DFT results

r2SCAN+rVV10 predicts that AlPO4 (P-1, no. 2) (without spin polarization) has a formation energy per atom of -2.86 eV atom⁻¹. As measured, AlPO4 (berlinite, P3121) has a formation enthalpy of -1733.4 kJ/mol (298.15 K).